| formula | case | theory | remark | result |
|---|---|---|---|---|
| gas-phase dissociative electron attachment e⁻ + SiCl2(NEtMe) → SiCl(NEtMe) + Cl⁻ | - | r2SCAN-D4//ωB97X-D3(BJ) | not checked against measurements | thermochemical threshold energy at 0 K -0.60 eV |
| the gas-phase dissociative ionization e⁻ + Ni(C2H4)(CO)3 → Ni(CO)3 + C2H4⁺ + 2 e⁻ | - | B2GP-PLYP-D3(BJ)//ωB97X-D3(BJ) | not checked against measurements | thermochemical threshold energy at 0 K 11.38 eV |
| F at the Σ5 (310)[001] symmetric tilt grain boundary in fcc Ir | one solute atom per 0.94 nm² | r2SCAN meta-GGA | only its sign was checked against measurements; a lower, rearranged form isn't counted | Rice-Wang change in the work of separation per solute atom (negative if embrittling) (solute left where the cleavage finds it) -2.34 eV; change in the work of separation per area (solute left where the cleavage finds it) -0.40 J/m² |
| bare (110) face of molybdenum | hexafluoroacetylacetone (enol) adsorbed, in-plane cell area 1.12 nm² | transition-state theory on optB88-vdW//r2SCAN+rVV10 | not checked against measurements | Arrhenius activation energy of molecular desorption (250 °C) 3.17 eV; log10 of the rate constant of molecular desorption in s⁻¹ (150 °C) -18.3; log10 of the rate constant of molecular desorption in s⁻¹ (250 °C) -11.1; log10 of the rate constant of molecular desorption in s⁻¹ (350 °C) -6.2; log10 of the rate constant of molecular desorption in s⁻¹ (450 °C) -2.7 |
| the aqueous cleavage of the Si-Ge bond of Si(SiH3)2(OH)-GeH3 (a cluster model of SiGe) by HF2⁻ | 3 further explicit waters, etchant at 1 mol/L, associative path | PBE0-D3(BJ)/SMD//B3LYP-D4 | this method missed its lab check; rough, as its top isn't a saddle; ωB97M-V's barriers for Ge and SiGe are far above those from measured etch rates | Gibbs energy barrier at 25 °C (largest rise from the reactants or any minimum reached first) 72.2 kJ/mol; log10 of the Eyring rate per bond in s⁻¹ (25 °C, 1 mol/L of etchant) 0.2 |
| amorphous SiO2 with 4.1 OH per nm² | C atom (in C3H9HfNO; bonded to 3 H and C) of the adsorbed product of the step (O)2Hf(NEtMe)2* + H2O → (O)2Hf(NEtMe)(OH)* + HNEtMe (earlier: Hf(NEtMe)4 binds at O-H and loses NEtMe as HNEtMe, then the grafted group loses NEtMe as HNEtMe to another O-H), coverage 0.69 per nm² | HSE06 ΔSCF on r2SCAN+rVV10 geometries | not checked against measurements; one small patch, and a learned potential made the glass; the surface is metastable, as it has a lower form; the product may have lower forms | core-level C 1s binding-energy shift (relative to C bonded to 3 H and C in gaseous Hf(NEtMe)4) -0.13 eV |
| amorphous BN with sp² bonding | reaction B-N + NH3 → B-NH2 + H-N of one molecule with one B-N bond, 3 typical bonds, averaged | r2SCAN+rVV10 | barely checked against measurements; the glass is a bond-switching model; probably about 0.2 eV too low, to judge by coupled cluster on molecules; at some sites the attacked bond doesn't fully break; at some sites it includes the molecule's move from another atom, where it may react more easily; at some sites the molecule is no longer intact at the start | activation barrier (from the molecule's lowest state beside the bond) 1.94 eV |
| GaCl adsorbed on hydroxylated α-Al2O3(0001), with 15.3 bridging OH per nm² | coverage 0.73 per nm², intact | r2SCAN+rVV10 | not checked against measurements; partly dissociated, with a bond stretched by over 18% | adsorption energy (negative if bound) -1.16 eV |